Computed values

formula & space group & case & theory & remark & result \\
\hline
MoSeTe & R3m & - & HSE06@PBE & doubtful: differences from other cells or methods may come from unequal k-meshes, smearings or other settings & calculated largest energy gap near the Fermi level 1.036 eV; calculated HOMO-LUMO energy gap ΔE$_{HL}$ 1.036 eV \\
TaMoS2Se2 & P-6m2 & under -3% of biaxial strain in the (0001) plane (on the ordered crystal's own axes) & PBE & doubtful & density of states within about 0.4 eV of the Fermi energy 0.437 states/eV per atom \\
VWSi$_{4}$ & Cmmm & (010) surface, t$_{film}$ = 3.9 Å & PBE & - & density of states within about 0.2 eV of the Fermi energy 1.175 states/eV per atom \\
A15 Mo$_{3}$Al & - & - & PBEsol & - & Poisson's ratio ν$_{H}$ in the Hill approximation 0.270; longitudinal sound velocity v$_{l}$ (polycrystalline) 6.876 km s⁻¹; polycrystalline transverse sound velocity 3.857 km s⁻¹; Θ$_{D}$ (elastic) 519.3 K \\
Al3GaN4 & Pm-3m & neutral N interstitial, 32-atom cell & PBEsol & - & maximum atomic displacement in the host lattice 0.644 Å \\
Li2CdGeO4 & C2221 & neutral Cd vacancy, 32-atom cell, from the pure elements & MACE-MPA-0 (machine-learned potential) & - & formation energy E$_{f}$ 4.6 eV \\
GeSiO$_{4}$ & Pmn2$_{1}$ & - & r2SCAN & - & ΔE$_{f}$ -2.4 eV/atom \\
Pb$_{3}$CdZnSe$_{5}$ & Cm & - & LAK & doubtful: it includes the strain energy of another functional's geometry & ΔE$_{f}$ -0.6 eV/atom \\
TiMoN & P3m1 & (11-20) surface, t$_{film}$ = 6.0 Å & r2SCAN & - & vacuum work function 3.5 eV \\
TiAgZn3P4 & P-43m & - & PBE & doubtful & density of states within about 0.4 eV of the Fermi energy 0.386 states/eV per atom \\
PdNiGe$_{2}$ & Pmn2$_{1}$ & (100) surface, t$_{film}$ = 3.6 Å & PBE & - & mean distance to the closest neighbouring atom 2.478 Å; slab thickness d between the centres of the outermost atoms 2.723 Å; shortest interatomic distance d$_{min}$ 2.478 Å \\
Bi$_{6}$SeS$_{2}$Te$_{6}$ & - & two-dimensional crystal & PBEsol & - & ionization energy 5.4 eV \\
BiSbSeTe$_{2}$ & - & neutral V$_{\mathrm{Bi}}$ (next to 4 Se and 2 Te) in a sheet, supercell of 20 atoms & PBEsol & doubtful & vacuum work function 5.3 eV \\
ZrGeSi & C2/c & - & PBEsol & - & unit-cell parameter a 5.135 Å; unit-cell parameter b 8.745 Å; c 5.192 Å; crystallographic density D$_{x}$ 6.289 g/cm³; mean distance to the closest neighbouring atom 2.680 Å; lattice parameter β (conventional cell) 119.6 deg \\
Ge2COS & Cc & - & r²SCAN0 & - & calculated VBM–CBM gap 3.4 eV \\
ZnTe & F-43m & neutral Zn$_{\mathrm{i}}$, supercell of 32 atoms, under tellurium-rich conditions & LDA & doubtful: it includes the strain energy of another functional's geometry & formation energy E$_{f}$ 2.3 eV \\